Calculated properties

silicon carbide (SiC) (P-6m2), free-standing 2D crystal, 2-layer-thick film / PBE0@PBE (remark: doubtful) / ionisation energy 6.04 eV; vs observed: SiC (cubic, F-43m): ionisation energy 7 eV (photoemission threshold)
PbZnSe2 (R3m), free-standing 2D crystal, 1 layer thick / DFT-LDA / ionisation energy 6.08 eV